## AlSb [F-43m], P on Al's site, neutral
HSE06 results
remark: its small supercell probably lowers the symmetry; from a small supercell, whose images affect the defect strongly
P–Sb distance to the 3 nearest Sb neighbors: 2.70 Å
P–Sb bond-stretching stiffness for each of the 3 Sb atoms closest to P: 3.2 eV/Å²
d(P–Sb) for the 4th nearest Sb atom: 2.71 Å
spring constant along the line from phosphorus to the 4th closest antimony atom: 2.8 eV/Å²